tetragonal cesium potassium rhenium oxide (CsK2ReO4) in #82 / HSE / calculated smallest direct band-gap energy Eg,dir: 3.43 eV / calculated band-gap energy (incl. SOC): 3.34 eV / calculated minimum vertical band gap in the presence of SOC: 3.43 eV
monoclinic SrLaCuGaO5 in #9 / HSE / calculated smallest direct band-gap energy Eg,dir: 3.74 eV